First-principles data

Formula  Space group  System  Functional  Remark  Formation energy E_f [eV]
Y4SiSe3  I4/mmm, no. 139  neutral vacant Se site (site 2 of 2), supercell size: 32 atoms, reference: pure elements  hybrid DFT (HSE06)  doubtful: it includes the strain energy of another functional's geometry  4.50
Mg3Y3IrAgCu  P3, no. 143  neutral antisite Ag on the Mg sublattice, supercell size: 27 atoms, reference: pure elements  SevenNet-0 (machine-learned potential)  -  -0.14
BaNiSe2O8  R-3, no. 148  neutral vacant O site (4-fold site), supercell size: 36 atoms, reference: pure elements  r2SCAN+rVV10  -  1.58
Ti2WCo  P4/mmm  neutral Ti vacancy, 32-atom cell, from the pure elements  MACE-MPA-0 (machine-learned potential)  -  3.18
Rb2NaTlF6  Fm-3m, no. 225  neutral antisite Tl on the Rb sublattice, supercell size: 40 atoms, reference: pure elements  DFT (r2SCAN)  -  2.33
wurtzite boron phosphide  P63mc, no. 186  neutral vacant B site, 36-atom supercell, B-rich conditions  DFT-PBEsol  doubtful  3.67
MnFe5Co2  I4/mmm, no. 139  neutral vacant Mn site, supercell size: 32 atoms, reference: pure elements  DFT-PBEsol  -  1.56
Hf3TiC2N2  C2/m, no. 12  neutral vacant C site (next to 6 Hf), supercell size: 48 atoms, reference: pure elements  DFT-PBEsol  -  1.10
Mg3Zn5S5Te3  P3m1  neutral O interstitial, 48-atom cell, from the pure elements  DFT-PBEsol  -  -2.29
Zr2Cu2Si2AsP  P4mm, no. 99  neutral Cu interstitial, supercell size: 32 atoms, reference: pure elements  r2SCAN+SOC  doubtful: it includes the strain energy of another functional's geometry  1.30
Ge6C  R3m  neutral Ge vacancy (site 8 of 12), 42-atom cell, C-rich  DFT-PBEsol  -  1.90
CdIn2GeN4  I-42m  neutral Cd vacancy, 32-atom cell, from the pure elements  DFT (r2SCAN)  -  3.53
Sn3GeS4Se4  -  neutral vacant Se site (site 1 of 4) in a sheet, supercell size: 36 atoms, reference: pure elements  vdW-DF-C09  doubtful: it includes the strain energy of another functional's geometry  1.09
InGa6As7  I-4m2  neutral In-on-As antisite (site 1 of 4), 28-atom cell, from the pure elements  PET-OMat-S+D3(BJ) (machine-learned potential)  -  2.21
L21 ScAu2Al  -  neutral vacant Au site, supercell size: 32 atoms, reference: pure elements  DFT-PBEsol  -  1.23
Ti2MoCu  Fm-3m  neutral Cu vacancy, 32-atom cell, from the pure elements  r2SCAN+D3(BJ)  -  2.31
Rh2Pt3  I4/mmm, no. 139  neutral vacant Rh site, 45-atom supercell, Rh-rich conditions  DFT (r2SCAN)  -  0.82
Pd5Cu5B2  F-43m, no. 216  neutral O interstitial, supercell size: 24 atoms, reference: pure elements  DFT-PBEsol  -  0.23
Pb2CdSeTe2  C2/m  neutral Pb vacancy (next to 1 Se and 5 Te), 36-atom cell, from the pure elements  MS-PBEl  doubtful: it includes the strain energy of another functional's geometry  1.47
Sr2PdCu3Sn4  P-4m2, no. 115  neutral antisite Pd on the Sn sublattice (site 2 of 3), supercell size: 30 atoms, reference: pure elements  DFT-PBEsol  -  0.15
Y5InGa2  I4/mcm  neutral Y vacancy (4-fold site), 32-atom cell, from the pure elements  DFT (r2SCAN)  -  1.68
SnSSe  P63mc  neutral Sn-on-Se antisite, 24-atom cell, from the pure elements  PET-MAD-S 1.6+D3(BJ) (machine-learned potential)  doubtful: a label or description may not fit the structure that was computed  1.56
K2Cd2STe2  C2/m, no. 12  neutral vacant Te site, supercell size: 28 atoms, reference: pure elements  DFT-PBEsol  -  2.00
Si2CGe  Cm  neutral Ge-on-Si antisite (site 8 of 8), 48-atom cell, from the pure elements  BEEF-vdW  doubtful: it includes the strain energy of another functional's geometry  0.35
MgCrGaS4  Imma  neutral Cr vacancy, 28-atom cell, from the pure elements  hybrid DFT (HSE06)  doubtful: it includes the strain energy of another functional's geometry  7.49
Ag8SeTe3  P1, no. 1  neutral vacant Ag site (next to 3 Ag, 1 Se and 3 Te), supercell size: 24 atoms, reference: pure elements  PET-MAD-S 1.6 (machine-learned potential)  -  0.23
SnGe4S2Te3  Cm, no. 8  neutral vacant Te site (site 2 of 3), supercell size: 30 atoms, reference: pure elements  MS0  doubtful: it includes the strain energy of another functional's geometry  1.40
Zr7C2N5  P-1  neutral N vacancy (site 1 of 3), 28-atom cell, from the pure elements  hybrid DFT (HSE06)  doubtful: it includes the strain energy of another functional's geometry  3.09
Ga2AlP3  Cm, no. 8  neutral vacant P site (site 4 of 6), supercell size: 36 atoms, reference: pure elements  hybrid DFT (HSE06)  doubtful: it includes the strain energy of another functional's geometry  4.33
In4Al4As3Sb5  Fmm2, no. 42  neutral antisite As on the Al sublattice (next to 2 As and 2 Sb), supercell size: 32 atoms, reference: pure elements  vdW-DF3-opt2  doubtful: it includes the strain energy of another functional's geometry  1.72
InGa7P2As6  P1  neutral Ga vacancy (site 5 of 7), 32-atom cell, from the pure elements  hybrid DFT (HSE06)  doubtful: it includes the strain energy of another functional's geometry  4.73
SnGe3SeTe3  Pm, no. 6  neutral antisite Se on the Te sublattice (site 1 of 3), supercell size: 32 atoms, reference: pure elements  DFT-PBEsol  -  -0.15